Computed values

SiO2(101) (α-cristobalite, 4.9 single silanols/nm²), band of the antisymmetric C-H stretch of CH3 bonded to Si (6 modes per cell) at the reacting site after the step O-H* + SiMe3(NMe2) → O-SiMe3* + HNMe2, lateral cell size 1.6 nm² | rev-vdW-DF2 (remark: such values missed their lab check in r2SCAN+rVV10; the product may have lower forms) | mean harmonic wavenumber weighted by IR intensity 3014 cm⁻¹
β-Si3N4(0001) surface terminated with 6.0 NH2 and 6.0 NH per nm², band of the symmetric N-H stretch of hydrogen-bonded NH2 bonded to Si (one mode per cell) at the reacting site after the step Ru(chd)(CO)3 → Ru(chd)(CO)2* + CO (chd = 1,3-cyclohexadiene), lateral cell size 1.5 nm² | PBEsol (remark: such values missed their lab check in r2SCAN+rVV10; the product may have lower forms) | harmonic vibrational wavenumber ν̃ 3403 cm⁻¹
bare Ru(0001), band of the in-plane vibration of H bonded to three Ru (mixed with the bend of NH bonded to three Ru; 2 modes per cell) at the reacting site after the step NH2* → NH* + H* (earlier: NH2 is adsorbed alone), 1.0 nm² cell | PBEsol (remark: such values missed their lab check in r2SCAN+rVV10; the product may have lower forms) | mean harmonic wavenumber weighted by IR intensity 772 cm⁻¹
hydroxylated monoclinic HfO2(001), with 7.6 bridging OH per nm², gain peak (mostly the O-H stretch of hydrogen-bonded OH bonded to two Hf; the higher in wavenumber of 2 such) in the infrared difference spectrum (after less before, reacting groups only, field normal to the surface, 20 cm-1 line width) of the step O-H* + (O)2HfCl2* → (O)3HfCl* + HCl (earlier: HfCl4 binds at O-H and loses Cl as HCl, then the grafted group loses Cl as HCl to another O-H; one surface proton had also moved), 1.1 nm² cell | r2SCAN+rVV10 (remark: such values missed their lab check in r2SCAN+rVV10; the product may have lower forms) | harmonic vibrational wavenumber ν̃ 3487 cm⁻¹